At the r²SCAN level, Hf4Co (I4/m) (at 6 GPa) shows a calculated band gap of 0.0 eV.
According to r2SCAN+rVV10, W2Mo3C5 (P-6m2) has a calculated band gap of 0.0 eV.